Simulation summary

crystal  system  theory  remark  result
baddeleyite (ZrO₂)  Ag replacing Zr (AgZr)  r²SCAN with HSE06 band edges  such peaks were too low in GaN  luminescence band maximum for radiative capture of an electron by the defect with charge -1 1.91 eV
orthorhombic Ta₃N₅  interstitial Zn atom (Znᵢ)  HSE06 + a hydrogenic model with r²SCAN's band mass  a lower state may be missing; this method missed its lab check  (+2/+1) level relative to the valence band maximum 2.26 eV; (+2/+1) level's depth below the conduction band minimum 0.01 eV; (+1/0) level relative to the valence band maximum 2.27 eV; (+1/0) level's depth below the conduction band minimum 0.00 eV
amorphous InGaZnO4  Zn atom (bonded to 4 O; 2.53 Å from the defect) at an O vacancy holding two H (charge +2; as one H on metal and a hydroxyl; the missing O was bonded to 2 In and 1 Ga; nearest metals Ga at 1.8 Å, In at 2.1 Å, In at 3.0 Å, Ga at 3.7 Å and Ga at 3.7 Å)  LAK on r²SCAN geometries  such values missed their lab check; a learned potential made the glass  C_Q(⁶⁷Zn) -30.8 MHz
an extra Y atom in amorphous Si3N4  charge +3, Fermi level at mid-gap, mean over cells' lowest sites  DD-PBE0 on r²SCAN geometries  not checked against measurements; a learned potential made the glass; the guest binds to a flaw of the glass in some cells; the glass settled further in some cells  solution energy relative to a free yttrium atom -4.47 eV